First-principles data

LiZr2Rh3 (space group P-3m1)
functional: DFT (r2SCAN)
formation energy: -0.77 eV per atom

Pt4Si (space group P4/nmm), (113) surface
functional: r2SCAN+rVV10
E_vac − EF: 5.56 eV

Na13Cd3 (space group Amm2), (102) surface
functional: r2SCAN+rVV10
specific surface energy: 0.32 J m-2

Zr2Co2Pb (space group Cmmm)
functional: DFT (r2SCAN)
average volume per atom: 18.3 Å3/atom